{"compound": "C", "system": "nanosheet, two layers, parallel, C over C", "method": "rev-vdW-DF2", "remark": "doubtful", "vacuum work function [eV]": 4.43}
{"compound": "TaS2", "system": "sheet, two layers, turned 180°, S over S", "method": "LDA", "vacuum work function [eV]": 5.34}